Computed values

When monoclinic Li<sub>2</sub>Al<sub>2</sub>SeTe<sub>3</sub> (C2) is calculated with HSE06, the formation energy per atom is -0.95 eV per atom.

When tetragonal Cd<sub>4</sub>SeSPo<sub>2</sub> (I-4) is calculated with r2SCAN-L, the formation energy per atom is -0.52 eV per atom.